- (11-20) Ba1 C1 Cd2 Te1 surface (P3m1, #156), 4.4 Å thin film: PBEsol ionization energy 3.47 eV
- SrAlSn intermetallic (P63/mmc, #194): PBEsol density of states within about 0.4 eV of the Fermi level 0.211 states/eV per atom
- S1 Se1 Ti1 (P3m1, #156), two-dimensional (2D) nanosheet, 5L: PBE+D3(BJ) density of states within about 0.2 eV of the Fermi level 0.247 states/eV per atom
- A15 Mo3Ga: PBEsol lattice constant a 4.914 Å; vs expt.: a = 4.94 Å (A15)
- (100) As1 In3 P1 Sb1 surface (Imm2, #44), 4.4 Å thin film: LAK electron affinity 3.57 eV
- anti-bixbyite Be3P2, Cu substitutional on Be (CuBe), on 1 of 24 sublattice sites: r2SCAN+D3(BJ)-ATM theoretical widest gap near the Fermi level 1.123 eV, theoretical gap between filled and empty levels 0.000 eV
- BaSrTi2O6 (Fm-3m): LDA energy of formation -3.58 eV/atom
- hafnium tungsten niobium oxide (HfW2NbO8) (P2/m, #10), neutral vacancy on the W sublattice (VW), 24-atom cell, chemical potentials of the pure elements: PBE (remark: doubtful: it includes the strain energy of another functional's geometry) defect formation energy 0.66 eV